Simulation summary

With vdW-DF3-opt1, we obtain for the (010) surface of BaAsF (C2/m, No. 12) (thickness t = 4.5 Å) (remark: doubtful: it includes the strain energy of another functional's geometry) a surface energy of 0.5 J/m².

With r²SCAN, we obtain for the (11-20) surface of CaPtP (P63/mmc) (6.0 Å film) a surface energy of 1.3 J/m².

With HISS, we obtain for the (112̄0) surface of Al₄GaAsSb₄ (R3m, No. 160) (thickness t = 6.4 Å) (remark: doubtful: it includes the strain energy of another functional's geometry) a surface energy of 0.7 J/m².

Calculations on the (101̄1) surface of Bi₂Sn₄P (R3̄m, No. 166) (thickness t = 3.7 Å) with r²SCAN yield a surface energy of 0.5 J/m².